Simulation summary

Task: estimate the DFT-r2SCAN result for a (001) slab of Cu2AuVSe4 (copper gold vanadium selenide) [P-42m, #111] (remark: may be polar).
Answer: γ_surf 0.50 J m-2

Task: estimate the DFT-r2SCAN result for HfZrO [P31m].
Answer: volume 15.6 Å³/atom